* the gas-phase dissociative ionization e⁻ + SiF3(SH) → SiF2(SH)⁺ + F + 2 e⁻: r²SCAN-D4//ωB97X-D3(BJ) (remark: not checked against measurements) 0 K thermochemical limit for the reaction 14.71 eV
* the gas-phase dissociative electron attachment e⁻ + SiH(NHtBu) → SiH⁻ + NHtBu: CCSD(T)//ωB97X-D3(BJ) (remark: not checked against measurements) 0 K thermochemical limit for the reaction 3.10 eV
* gas-phase DEA channel ScI2(OH) + e⁻ → ScI2 + OH⁻: CCSD(T)//ωB97X-D3(BJ) (remark: not checked against measurements) 0 K thermochemical limit for the reaction 3.99 eV
* the gas-phase dissociative electron attachment e⁻ + Ga(EtCp)Me → Ga(EtCp) + CH3⁻: B2GP-PLYP-D3(BJ)//ωB97X-D3(BJ) (remark: not checked against measurements) 0 K thermochemical limit for the reaction 0.32 eV
* the gas-phase ion-pair formation e⁻ + LuOF → LuF⁺ + O⁻ + e⁻: ωB97M-V//ωB97X-D3(BJ) (remark: not checked against measurements) 0 K thermochemical limit for the reaction 10.76 eV
* gas-phase dipolar dissociation e⁻ + TiCl → Ti⁺ + Cl⁻ + e⁻: PBE0-D3(BJ)//ωB97X-D3(BJ) (remark: not checked against measurements) 0 K thermochemical limit for the reaction 7.60 eV
* gas-phase ion-pair formation e⁻ + GeMe3(iPr) → GeMe2(iPr)⁺ + CH3⁻ + e⁻: B2GP-PLYP-D3(BJ)//ωB97X-D3(BJ) (remark: not checked against measurements) 0 K thermochemical limit for the reaction 9.59 eV
* the gas-phase dissociative ionization e⁻ + nPrSH → nPr + SH⁺ + 2 e⁻, parent molecule: 1-propanethiol: B2GP-PLYP-D3(BJ)//ωB97X-D3(BJ) (remark: not checked against measurements) 0 K thermochemical limit for the reaction 13.33 eV